Relaxed structures from a DFT study of the reaction ZnEt2 → ZnEt* + Et* (dissociative adsorption) on bare AlN(10-10)

They can include metastable forms and reference structures, such as a clean host or a free molecule. Learned potentials proposed many of the starting structures, and made any amorphous part.

A slab (Al48C4H10N48Zn), relaxed in r2SCAN+rVV10 with the first 48 atoms held:
111
Lattice="10.556 0 0 -4.6852 8.7729 0 0 0 27.5" pbc="T T F"
N 8.3 0.931 6.001
N 0.482 2.393 6
N 3.22 3.856 6
N 5.958 5.318 6
N -1.861 6.78 6
N 0.877 8.242 6
Al 1.306 0.851 6.201
Al 4.044 2.313 6.201
Al 6.782 3.775 6.202
Al -1.037 5.237 6.201
Al 1.701 6.699 6.201
Al 4.439 8.161 6.201
Al 6.656 0.716 6.763
N 3.024 0.928 6.84
Al -1.162 2.178 6.763
N 5.762 2.39 6.84
Al 1.576 3.64 6.763
N -2.057 3.853 6.84
Al 4.313 5.102 6.763
N 0.681 5.315 6.84
Al -3.505 6.564 6.763
N 3.419 6.777 6.84
Al -0.767 8.026 6.763
N -4.399 8.239 6.84
N 6.92 0.221 8.64
N -0.898 1.683 8.64
N 1.84 3.146 8.64
N 4.577 4.608 8.64
N -3.241 6.07 8.64
N -0.503 7.532 8.64
Al -0.009 0.019 8.68
Al 2.728 1.482 8.68
Al 5.466 2.944 8.681
Al -2.352 4.406 8.681
Al 0.386 5.868 8.68
Al 3.124 7.33 8.68
Al 5.277 0.003 9.512
N 1.644 0.218 9.535
Al 8.015 1.465 9.512
N 4.381 1.68 9.535
Al 0.197 2.927 9.512
N 7.119 3.143 9.536
Al 2.934 4.389 9.512
N -0.699 4.605 9.535
Al 5.673 5.851 9.512
N 2.039 6.067 9.535
Al -2.146 7.314 9.512
N 4.777 7.529 9.535
Al 1.377 0.737 11.342
N 8.289 0.95 11.324
N 0.489 2.418 11.317
Al 6.829 3.664 11.328
N 3.218 3.885 11.336
Al -0.975 5.133 11.329
N 5.945 5.334 11.316
N -1.882 6.798 11.324
Al 4.495 8.037 11.347
N 0.859 8.253 11.321
Al 4.11 2.209 11.357
Al 1.759 6.57 11.354
Al 6.629 0.745 12.163
N 3.02 0.958 12.228
Al -1.157 2.207 12.159
N 5.764 2.425 12.248
Al 1.566 3.676 12.195
N 8.488 3.866 12.174
Al 4.318 5.144 12.229
N 0.647 5.329 12.244
Al 7.003 6.603 12.192
N 3.397 6.793 12.214
Al -0.794 8.055 12.178
N -4.413 8.274 12.195
Al -2.352 4.417 13.943
N 6.905 0.179 13.986
N -0.853 1.676 13.984
N 1.855 3.14 14.038
N 7.301 6.056 13.996
N -0.505 7.495 14.027
Al 2.752 1.459 14.103
Al 5.481 2.94 14.124
N 4.619 4.614 14.051
Al 0.38 5.817 14.122
Al 3.143 7.274 14.085
Al 5.875 8.742 14.062
Al 5.203 0.11 14.648
Al 8.008 1.475 14.596
Al -2.238 7.43 14.635
Al 0.168 3.006 14.742
Al 2.907 4.513 14.683
N 4.753 7.566 14.832
N 1.646 0.211 14.851
N 4.406 1.665 14.878
N 7.219 3.09 14.873
N -0.773 4.548 14.903
N 2.027 6.037 14.873
Al 5.637 5.972 15
Zn 8.342 3.609 16.423
H 0.389 1.824 16.475
H 0.79 3.571 16.879
H 4.775 3.57 16.927
C 5.938 5.43 16.905
C 0.352 2.629 17.245
H 6.904 4.931 17.154
H 3.828 5.044 17.232
C 4.793 4.549 17.422
H 5.977 6.352 17.5
C -1.052 2.853 17.812
H 1.079 2.245 17.969
H 9.105 1.912 18.197
H 4.824 4.36 18.501
H -0.996 3.541 18.659

A slab (Al48C4H10N48Zn), relaxed in r2SCAN+rVV10 with the first 48 atoms held:
111
Lattice="10.556 0 0 -4.6852 8.7729 0 0 0 27.5" pbc="T T F"
N 8.3 0.931 6.001
N 0.482 2.393 6
N 3.22 3.856 6
N 5.958 5.318 6
N -1.861 6.78 6
N 0.877 8.242 6
Al 1.306 0.851 6.201
Al 4.044 2.313 6.201
Al 6.782 3.775 6.202
Al -1.037 5.237 6.201
Al 1.701 6.699 6.201
Al 4.439 8.161 6.201
Al 6.656 0.716 6.763
N 3.024 0.928 6.84
Al -1.162 2.178 6.763
N 5.762 2.39 6.84
Al 1.576 3.64 6.763
N -2.057 3.853 6.84
Al 4.313 5.102 6.763
N 0.681 5.315 6.84
Al -3.505 6.564 6.763
N 3.419 6.777 6.84
Al -0.767 8.026 6.763
N -4.399 8.239 6.84
N 6.92 0.221 8.64
N -0.898 1.683 8.64
N 1.84 3.146 8.64
N 4.577 4.608 8.64
N -3.241 6.07 8.64
N -0.503 7.532 8.64
Al -0.009 0.019 8.68
Al 2.728 1.482 8.68
Al 5.466 2.944 8.681
Al -2.352 4.406 8.681
Al 0.386 5.868 8.68
Al 3.124 7.33 8.68
Al 5.277 0.003 9.512
N 1.644 0.218 9.535
Al 8.015 1.465 9.512
N 4.381 1.68 9.535
Al 0.197 2.927 9.512
N 7.119 3.143 9.536
Al 2.934 4.389 9.512
N -0.699 4.605 9.535
Al 5.673 5.851 9.512
N 2.039 6.067 9.535
Al -2.146 7.314 9.512
N 4.777 7.529 9.535
Al 1.378 0.733 11.344
N 8.289 0.95 11.321
Al 4.106 2.205 11.347
N 0.484 2.417 11.316
Al 6.837 3.67 11.338
N 3.222 3.883 11.328
Al -0.982 5.126 11.346
N 5.948 5.335 11.318
Al 1.759 6.575 11.344
N -1.885 6.793 11.329
Al 4.504 8.039 11.345
N 0.855 8.253 11.318
Al 6.627 0.742 12.154
N 3.021 0.957 12.226
Al -1.169 2.215 12.152
N 5.76 2.42 12.233
Al 1.569 3.68 12.176
N 8.476 3.869 12.229
Al 4.316 5.149 12.214
N 0.658 5.334 12.226
Al 7.011 6.588 12.217
N 3.399 6.796 12.2
Al -0.799 8.052 12.181
N -4.404 8.266 12.198
N 6.9 0.181 13.975
N -0.854 1.675 13.971
N 1.866 3.13 14.018
N 4.61 4.609 14.036
N 7.292 6.042 14.037
N -0.509 7.5 14.027
Al 2.75 1.45 14.106
Al 5.452 2.927 14.075
Al -2.328 4.41 14.067
Al 0.398 5.833 14.107
Al 3.144 7.284 14.063
Al -4.666 8.749 14.06
Al 5.202 0.108 14.646
Al 8.023 1.451 14.594
Al 0.151 3.045 14.64
Al 2.893 4.518 14.654
Al -2.235 7.414 14.674
N 4.746 7.589 14.814
N 1.653 0.206 14.854
N 4.407 1.668 14.886
N 7.173 3.049 14.89
N -0.701 4.573 14.881
N 2.045 6.051 14.855
Al 5.597 5.979 14.99
Zn 7.155 3.137 16.768
C 5.895 5.549 16.919
H -2.446 5.554 16.985
H 5.687 4.518 17.269
H -3.213 7.126 17.25
H 5.099 6.112 17.424
C 7.245 6.051 17.455
H 7.373 5.932 18.536
C 7.427 2.685 18.623
H 7.755 1.642 18.679
H 8.27 3.285 18.98
H 5.345 2.31 19.171
C 6.199 2.902 19.508
H 5.883 3.948 19.513
H 6.401 2.619 20.545

A slab (Al48C4H10N48Zn), relaxed in r2SCAN+rVV10 with the first 48 atoms held:
111
Lattice="10.556 0 0 -4.6852 8.7729 0 0 0 27.5" pbc="T T F"
N 8.3 0.931 6.001
N 0.482 2.393 6
N 3.22 3.856 6
N 5.958 5.318 6
N -1.861 6.78 6
N 0.877 8.242 6
Al 1.306 0.851 6.201
Al 4.044 2.313 6.201
Al 6.782 3.775 6.202
Al -1.037 5.237 6.201
Al 1.701 6.699 6.201
Al 4.439 8.161 6.201
Al 6.656 0.716 6.763
N 3.024 0.928 6.84
Al -1.162 2.178 6.763
N 5.762 2.39 6.84
Al 1.576 3.64 6.763
N -2.057 3.853 6.84
Al 4.313 5.102 6.763
N 0.681 5.315 6.84
Al -3.505 6.564 6.763
N 3.419 6.777 6.84
Al -0.767 8.026 6.763
N -4.399 8.239 6.84
N 6.92 0.221 8.64
N -0.898 1.683 8.64
N 1.84 3.146 8.64
N 4.577 4.608 8.64
N -3.241 6.07 8.64
N -0.503 7.532 8.64
Al -0.009 0.019 8.68
Al 2.728 1.482 8.68
Al 5.466 2.944 8.681
Al -2.352 4.406 8.681
Al 0.386 5.868 8.68
Al 3.124 7.33 8.68
Al 5.277 0.003 9.512
N 1.644 0.218 9.535
Al 8.015 1.465 9.512
N 4.381 1.68 9.535
Al 0.197 2.927 9.512
N 7.119 3.143 9.536
Al 2.934 4.389 9.512
N -0.699 4.605 9.535
Al 5.673 5.851 9.512
N 2.039 6.067 9.535
Al -2.146 7.314 9.512
N 4.777 7.529 9.535
Al 1.376 0.733 11.345
N 8.29 0.95 11.321
Al 4.106 2.205 11.347
N 0.483 2.416 11.317
Al 6.838 3.669 11.339
N 3.221 3.882 11.327
Al -0.982 5.125 11.347
N 5.948 5.335 11.317
Al 1.76 6.575 11.344
N -1.884 6.794 11.329
Al 4.504 8.039 11.345
N 0.857 8.254 11.317
Al 6.629 0.741 12.155
N 3.021 0.957 12.227
Al -1.169 2.214 12.155
N 5.761 2.418 12.231
Al 1.569 3.679 12.176
N 8.476 3.869 12.232
Al 4.315 5.149 12.211
N 0.659 5.334 12.226
Al 7.01 6.588 12.213
N 3.399 6.798 12.201
Al -0.796 8.054 12.177
N -4.406 8.267 12.202
N 6.904 0.182 13.977
N -0.857 1.674 13.977
N 1.864 3.129 14.02
N 4.609 4.609 14.026
N 7.295 6.043 14.034
N -0.503 7.503 14.021
Al 2.751 1.451 14.108
Al 5.45 2.929 14.071
Al -2.33 4.41 14.073
Al 0.4 5.833 14.107
Al 3.148 7.283 14.067
Al -4.669 8.745 14.068
Al 5.205 0.111 14.646
Al 8.017 1.461 14.599
Al 0.148 3.047 14.644
Al 2.895 4.518 14.651
Al -2.23 7.419 14.652
N 4.75 7.578 14.824
N 1.654 0.203 14.856
N 4.408 1.669 14.886
N 7.166 3.056 14.891
N -0.702 4.577 14.884
N 2.046 6.051 14.856
Al 5.604 5.972 14.99
Zn 7.143 3.093 16.782
C 5.863 5.385 16.893
H 5.412 4.381 17.049
H 6.941 5.295 17.143
H 4.152 6.447 17.704
H 5.652 7.335 17.823
C 5.219 6.336 17.913
H 7.225 1.419 18.637
C 7.474 2.484 18.582
H 8.554 2.546 18.756
H 5.332 6.003 18.948
H 5.635 3.213 19.509
H 6.986 4.325 19.645
C 6.716 3.268 19.654
H 6.93 2.884 20.656

A slab (Al48C4H10N48Zn), relaxed in r2SCAN+rVV10 with the first 48 atoms held:
111
Lattice="10.556 0 0 -4.6852 8.7729 0 0 0 27.5" pbc="T T F"
N 8.3 0.931 6.001
N 0.482 2.393 6
N 3.22 3.856 6
N 5.958 5.318 6
N -1.861 6.78 6
N 0.877 8.242 6
Al 1.306 0.851 6.201
Al 4.044 2.313 6.201
Al 6.782 3.775 6.202
Al -1.037 5.237 6.201
Al 1.701 6.699 6.201
Al 4.439 8.161 6.201
Al 6.656 0.716 6.763
N 3.024 0.928 6.84
Al -1.162 2.178 6.763
N 5.762 2.39 6.84
Al 1.576 3.64 6.763
N -2.057 3.853 6.84
Al 4.313 5.102 6.763
N 0.681 5.315 6.84
Al -3.505 6.564 6.763
N 3.419 6.777 6.84
Al -0.767 8.026 6.763
N -4.399 8.239 6.84
N 6.92 0.221 8.64
N -0.898 1.683 8.64
N 1.84 3.146 8.64
N 4.577 4.608 8.64
N -3.241 6.07 8.64
N -0.503 7.532 8.64
Al -0.009 0.019 8.68
Al 2.728 1.482 8.68
Al 5.466 2.944 8.681
Al -2.352 4.406 8.681
Al 0.386 5.868 8.68
Al 3.124 7.33 8.68
Al 5.277 0.003 9.512
N 1.644 0.218 9.535
Al 8.015 1.465 9.512
N 4.381 1.68 9.535
Al 0.197 2.927 9.512
N 7.119 3.143 9.536
Al 2.934 4.389 9.512
N -0.699 4.605 9.535
Al 5.673 5.851 9.512
N 2.039 6.067 9.535
Al -2.146 7.314 9.512
N 4.777 7.529 9.535
Al 1.361 0.73 11.331
N 8.282 0.955 11.336
Al 4.11 2.203 11.329
N 0.469 2.407 11.322
N 3.208 3.877 11.324
Al -0.982 5.123 11.345
N 5.953 5.336 11.327
Al 1.765 6.589 11.343
N -1.869 6.802 11.321
N 0.874 8.261 11.313
Al 6.843 3.652 11.35
Al 4.5 8.054 11.351
Al 6.624 0.731 12.216
N 3.02 0.945 12.174
Al -1.18 2.214 12.194
N 5.737 2.407 12.231
Al 1.542 3.681 12.167
N 8.481 3.876 12.225
Al 4.296 5.146 12.17
N 0.665 5.342 12.203
Al -3.513 6.602 12.186
N 3.408 6.807 12.222
Al -0.761 8.05 12.193
N -4.407 8.267 12.229
N 6.904 0.211 14.042
Al 2.726 1.427 13.962
N -0.877 1.668 14.041
N 1.853 3.113 13.998
N 4.595 4.58 14.014
N -3.224 6.058 14.034
N -0.488 7.532 13.993
Al 5.496 2.91 14.075
Al -2.331 4.374 14.103
Al 0.386 5.851 14.069
Al 3.132 7.322 14.103
Al -4.667 8.766 14.107
Al 2.861 4.522 14.601
Al 7.949 1.574 14.661
Al 0.15 3.044 14.724
Al 5.609 5.974 14.653
Al -2.169 7.423 14.688
N -0.686 4.593 14.847
N 2.039 6.05 14.834
N 1.687 0.22 14.865
N 4.357 1.661 14.858
N 7.121 3.124 14.876
N 4.789 7.517 14.867
Al 0.577 8.76 14.976
Zn 3.515 1.794 16.523
H 0.595 1.892 16.573
H -0.551 6.356 16.724
H 0.97 3.643 16.936
C 0.534 8.249 16.913
H -1.622 7.766 16.98
C -0.643 7.316 17.246
H 1.464 7.726 17.16
C 0.911 2.625 17.345
H 5.201 0.341 17.6
C 2.253 2.164 17.93
H 0.095 2.65 18.073
H -0.74 7.082 18.312
H 2.113 1.23 18.482
H 2.623 2.901 18.646

A slab (Al48C4H10N48Zn), relaxed in r2SCAN+rVV10 with the first 48 atoms held:
111
Lattice="10.556 0 0 -4.6852 8.7729 0 0 0 27.5" pbc="T T F"
N 8.3 0.931 6.001
N 0.482 2.393 6
N 3.22 3.856 6
N 5.958 5.318 6
N -1.861 6.78 6
N 0.877 8.242 6
Al 1.306 0.851 6.201
Al 4.044 2.313 6.201
Al 6.782 3.775 6.202
Al -1.037 5.237 6.201
Al 1.701 6.699 6.201
Al 4.439 8.161 6.201
Al 6.656 0.716 6.763
N 3.024 0.928 6.84
Al -1.162 2.178 6.763
N 5.762 2.39 6.84
Al 1.576 3.64 6.763
N -2.057 3.853 6.84
Al 4.313 5.102 6.763
N 0.681 5.315 6.84
Al -3.505 6.564 6.763
N 3.419 6.777 6.84
Al -0.767 8.026 6.763
N -4.399 8.239 6.84
N 6.92 0.221 8.64
N -0.898 1.683 8.64
N 1.84 3.146 8.64
N 4.577 4.608 8.64
N -3.241 6.07 8.64
N -0.503 7.532 8.64
Al -0.009 0.019 8.68
Al 2.728 1.482 8.68
Al 5.466 2.944 8.681
Al -2.352 4.406 8.681
Al 0.386 5.868 8.68
Al 3.124 7.33 8.68
Al 5.277 0.003 9.512
N 1.644 0.218 9.535
Al 8.015 1.465 9.512
N 4.381 1.68 9.535
Al 0.197 2.927 9.512
N 7.119 3.143 9.536
Al 2.934 4.389 9.512
N -0.699 4.605 9.535
Al 5.673 5.851 9.512
N 2.039 6.067 9.535
Al -2.146 7.314 9.512
N 4.777 7.529 9.535
Al 1.361 0.73 11.331
N 8.282 0.955 11.336
Al 4.11 2.203 11.329
N 0.469 2.407 11.322
N 3.209 3.877 11.324
Al -0.982 5.123 11.344
N 5.953 5.336 11.328
Al 1.765 6.589 11.343
N -1.869 6.802 11.321
N 0.873 8.261 11.314
Al 6.844 3.652 11.35
Al 4.5 8.054 11.351
Al 6.624 0.731 12.216
N 3.02 0.945 12.175
Al -1.18 2.214 12.194
N 5.737 2.407 12.23
Al 1.543 3.681 12.167
N 8.481 3.877 12.225
Al 4.296 5.146 12.17
N 0.665 5.342 12.202
Al -3.513 6.602 12.186
N 3.408 6.807 12.222
Al -0.761 8.051 12.193
N -4.407 8.267 12.228
N 6.904 0.212 14.043
Al 2.726 1.426 13.964
N -0.877 1.668 14.041
N 1.853 3.113 13.998
N 4.595 4.58 14.014
N -3.224 6.058 14.035
N -0.488 7.533 13.994
Al 5.497 2.91 14.073
Al -2.331 4.375 14.102
Al 0.385 5.852 14.067
Al 3.132 7.322 14.102
Al -4.667 8.766 14.107
Al 2.861 4.523 14.6
Al 7.949 1.575 14.661
Al 0.15 3.045 14.719
Al 5.609 5.974 14.653
Al -2.17 7.424 14.69
N -0.686 4.594 14.847
N 2.039 6.051 14.833
N 1.685 0.22 14.866
N 4.359 1.66 14.857
N 7.121 3.124 14.874
N 4.789 7.518 14.868
Al 0.579 8.758 14.978
Zn 3.529 1.826 16.522
H 0.597 1.919 16.62
H -0.584 6.367 16.709
H 0.975 3.675 16.924
C 0.532 8.24 16.914
H -1.631 7.794 16.984
C -0.66 7.324 17.241
H 1.453 7.7 17.161
C 0.932 2.67 17.365
H 5.21 0.329 17.604
C 2.29 2.238 17.936
H 0.137 2.716 18.115
H -0.756 7.078 18.305
H 2.168 1.327 18.528
H 2.669 3.007 18.613

A slab (Al48C4H10N48Zn), relaxed in r2SCAN+rVV10 with the first 48 atoms held:
111
Lattice="10.556 0 0 -4.6852 8.7729 0 0 0 27.5" pbc="T T F"
N 8.3 0.931 6.001
N 0.482 2.393 6
N 3.22 3.856 6
N 5.958 5.318 6
N -1.861 6.78 6
N 0.877 8.242 6
Al 1.306 0.851 6.201
Al 4.044 2.313 6.201
Al 6.782 3.775 6.202
Al -1.037 5.237 6.201
Al 1.701 6.699 6.201
Al 4.439 8.161 6.201
Al 6.656 0.716 6.763
N 3.024 0.928 6.84
Al -1.162 2.178 6.763
N 5.762 2.39 6.84
Al 1.576 3.64 6.763
N -2.057 3.853 6.84
Al 4.313 5.102 6.763
N 0.681 5.315 6.84
Al -3.505 6.564 6.763
N 3.419 6.777 6.84
Al -0.767 8.026 6.763
N -4.399 8.239 6.84
N 6.92 0.221 8.64
N -0.898 1.683 8.64
N 1.84 3.146 8.64
N 4.577 4.608 8.64
N -3.241 6.07 8.64
N -0.503 7.532 8.64
Al -0.009 0.019 8.68
Al 2.728 1.482 8.68
Al 5.466 2.944 8.681
Al -2.352 4.406 8.681
Al 0.386 5.868 8.68
Al 3.124 7.33 8.68
Al 5.277 0.003 9.512
N 1.644 0.218 9.535
Al 8.015 1.465 9.512
N 4.381 1.68 9.535
Al 0.197 2.927 9.512
N 7.119 3.143 9.536
Al 2.934 4.389 9.512
N -0.699 4.605 9.535
Al 5.673 5.851 9.512
N 2.039 6.067 9.535
Al -2.146 7.314 9.512
N 4.777 7.529 9.535
Al 1.369 0.732 11.344
N 8.284 0.951 11.323
Al 4.104 2.197 11.334
N 0.468 2.408 11.328
Al 6.847 3.656 11.342
N 3.207 3.873 11.322
Al -0.98 5.125 11.348
N 5.952 5.335 11.323
Al 1.76 6.588 11.343
N -1.866 6.807 11.328
Al 4.501 8.054 11.345
N 0.868 8.259 11.314
Al 6.631 0.732 12.202
N 3.02 0.953 12.216
Al 9.366 2.205 12.189
N 5.743 2.407 12.204
Al 1.548 3.68 12.17
N 8.483 3.874 12.224
Al 4.293 5.144 12.164
N 0.663 5.341 12.215
Al -3.518 6.602 12.179
N 3.409 6.803 12.207
Al -0.76 8.06 12.208
N -4.41 8.268 12.226
N 6.915 0.213 14.002
Al 2.732 1.43 14.043
N 9.659 1.66 14.04
Al 5.51 2.911 14.026
N 1.855 3.114 14.013
N 4.592 4.573 14.002
N -3.228 6.048 14.019
N -0.485 7.536 14.03
Al 8.217 4.368 14.102
Al 0.389 5.855 14.092
Al 3.134 7.321 14.074
Al -4.677 8.761 14.107
Al 2.863 4.525 14.614
Al 5.607 5.965 14.644
Al 7.935 1.557 14.703
Al 0.131 3.049 14.655
Al -2.194 7.428 14.655
N 2.049 6.057 14.825
N 1.664 0.206 14.874
N 4.392 1.667 14.854
N 7.111 3.123 14.867
N -0.691 4.591 14.86
N 4.784 7.505 14.852
Al 0.614 8.766 14.973
Zn 4.228 2.156 16.639
H 3.222 8.616 16.674
C 1.05 8.474 16.905
H 7.122 1.41 17.076
H 1.102 7.396 17.085
C 7.102 0.321 17.253
H 4.987 0.066 17.629
H 7.393 0.198 18.302
H 3.625 3.93 18.298
C 3.972 2.896 18.389
H 6.061 3.386 18.817
H 3.151 2.346 18.861
C 5.231 2.832 19.261
H 5.571 1.805 19.405
H 5.049 3.257 20.253

A slab (Al48C4H10N48Zn), relaxed in r2SCAN+rVV10 with the first 48 atoms held:
111
Lattice="10.556 0 0 -4.6852 8.7729 0 0 0 27.5" pbc="T T F"
N 8.3 0.931 6.001
N 0.482 2.393 6
N 3.22 3.856 6
N 5.958 5.318 6
N -1.861 6.78 6
N 0.877 8.242 6
Al 1.306 0.851 6.201
Al 4.044 2.313 6.201
Al 6.782 3.775 6.202
Al -1.037 5.237 6.201
Al 1.701 6.699 6.201
Al 4.439 8.161 6.201
Al 6.656 0.716 6.763
N 3.024 0.928 6.84
Al -1.162 2.178 6.763
N 5.762 2.39 6.84
Al 1.576 3.64 6.763
N -2.057 3.852 6.84
Al 4.313 5.102 6.763
N 0.681 5.315 6.84
Al -3.505 6.564 6.763
N 3.419 6.777 6.84
Al -0.767 8.026 6.763
N -4.399 8.239 6.84
N 6.92 0.221 8.64
N -0.898 1.683 8.64
N 1.84 3.146 8.64
N 4.577 4.608 8.64
N -3.241 6.07 8.64
N -0.503 7.532 8.64
Al -0.01 0.019 8.68
Al 2.728 1.482 8.68
Al 5.466 2.944 8.681
Al -2.352 4.406 8.681
Al 0.386 5.868 8.68
Al 3.124 7.33 8.68
Al 5.277 0.003 9.512
N 1.644 0.218 9.535
Al 8.015 1.465 9.512
N 4.381 1.68 9.535
Al 0.197 2.927 9.512
N 7.119 3.143 9.536
Al 2.934 4.389 9.512
N -0.699 4.605 9.535
Al 5.673 5.851 9.512
N 2.038 6.067 9.535
Al -2.146 7.314 9.512
N 4.776 7.529 9.535
Al 1.362 0.732 11.334
N 8.285 0.956 11.333
Al 4.109 2.202 11.33
N 0.467 2.408 11.325
N 3.205 3.875 11.324
Al -0.981 5.122 11.347
N 5.951 5.334 11.323
Al 1.764 6.589 11.344
N -1.868 6.803 11.323
Al 4.499 8.056 11.35
N 0.874 8.261 11.314
Al 6.845 3.651 11.35
Al 6.628 0.735 12.213
N 3.019 0.944 12.182
Al 9.374 2.21 12.203
N 5.736 2.408 12.225
Al 1.54 3.683 12.172
N 8.483 3.875 12.223
Al 4.294 5.143 12.167
N 0.664 5.345 12.21
Al -3.519 6.602 12.176
N 3.41 6.805 12.216
Al -0.755 8.052 12.196
N -4.408 8.27 12.231
N 6.911 0.215 14.022
Al 2.726 1.429 13.972
N 1.847 3.113 14.004
N 4.593 4.576 14.008
N -3.23 6.053 14.016
N -0.481 7.535 14.01
N -0.882 1.669 14.057
Al 5.499 2.908 14.068
Al -2.334 4.371 14.099
Al 0.388 5.852 14.086
Al 3.133 7.324 14.091
Al -4.673 8.767 14.114
Al 2.862 4.521 14.602
Al 5.607 5.969 14.644
Al -2.182 7.422 14.642
Al 7.943 1.566 14.696
Al 0.142 3.051 14.73
N 2.048 6.052 14.831
N 1.688 0.212 14.873
N 4.361 1.66 14.857
N 7.119 3.127 14.867
N -0.694 4.602 14.856
N 4.788 7.512 14.865
Al 0.597 8.768 14.975
Zn 3.546 1.829 16.531
H 0.605 1.9 16.65
H 3.084 8.601 16.819
H 0.97 3.667 16.916
C 0.909 8.434 16.919
H 0.947 7.356 17.111
H 6.945 1.38 17.159
C 6.928 0.296 17.351
C 0.942 2.669 17.374
H 4.801 0.036 17.592
C 2.31 2.265 17.943
H 0.157 2.723 18.134
H 7.15 0.176 18.417
H 2.203 1.371 18.563
H 2.688 3.057 18.593
